Simulation summary

Task: estimate the TASK on r2SCAN+rVV10 geometries result for the short-circuited TiN(111)/wz-Al0.67Sc0.33N(0001)/TiN(111) heterostructure with each electrode terminated by its Ti plane (8 cation planes thick, ordered alloy with zigzag chains of the rarer cation, rock-salt TiN strained to fit the film, abrupt single-domain model, with 1/3 H added for each outermost cation at its top interface, polarized toward the top interface) (remark: not checked against measurements; the electrode is strained by up to 5.6%).
Answer: out-of-plane electric field Ez inside the film (negative if antiparallel to P) 4.7 MV/cm

Task: estimate the r2SCAN+rVV10 result for a short-circuited Ru(0001)/wurtzite Al0.67Sc0.33N(0001)/Ru(0001) capacitor (8 cation planes thick, ordered alloy with zigzag chains of the rarer cation, hcp Ru strained to fit the film, abrupt single-domain model, with 1/3 N removed for each outermost cation at its top interface, polarized toward the top interface) (remark: not checked against measurements).
Answer: out-of-plane electric field Ez inside the film (negative if antiparallel to P) -3.0 MV/cm

Q: What does PBEsol on r2SCAN+rVV10 geometries give for a shorted FeCAP made of (111)-oriented Pca21 Hf0.5Zr0.5O2 and Ru(0001) electrodes (film of 6 cation layers, cation-ordered alloy, lattice-matched hcp Ru, sharp interfaces and one domain, cubic fluorite as the P = 0 reference, first metal plane of the top electrode made of Pt, P down, away from the top interface) (remark: not checked against measurements)?
A: The out-of-plane electric field Ez inside the film (negative if antiparallel to P) is -1.8 MV/cm.

Q: What does PBEsol on r2SCAN+rVV10 geometries give for a shorted FeCAP made of (001)-oriented Pca21 ZrO2 and Pd(111) electrodes (8 cation monolayers, single-domain state, abrupt contacts to face-centred cubic Pd strained onto the film, P defined relative to centrosymmetric cubic fluorite) (remark: not checked against measurements; the electrode is strained by up to 5.9%)?
A: The out-of-plane electric field Ez inside the film (negative if antiparallel to P) is 3.7 MV/cm.